Simulation summary

When the yttrium niobium oxide YNbO4 [F-43m] is calculated with HSE06 (remark: without LO-TO splitting), the maximum zone-center phonon frequency (no LO-TO splitting) is 975 cm-1. In the lab, YNbO4 (M fergusonite (monoclinic), C2/c) shows a highest zone-centre phonon of 815 cm⁻¹ (powder, Raman-active modes only, Raman spectroscopy).
When TlAgNa2Br2Cl4 [P1] is calculated with LDA, the energy of mixing ΔE_mix (reference states: Na2AgTlCl6 and Na2AgTlBr6, both in space group R3) is 2.948 meV atom⁻¹.
We ran r2SCAN on the barium rhodium tin germanide BaRhSnGe2 [I4mm] (cell parameters taken from BaNiSnGe2) and found that its ρ0λ along c is 16.97 10⁻¹⁶ Ω m².
We ran PBEsol on HfNbCS [P-6m2] (remark: without LO-TO splitting) and found that its maximum zone-center phonon frequency (no LO-TO splitting) is 647 cm-1.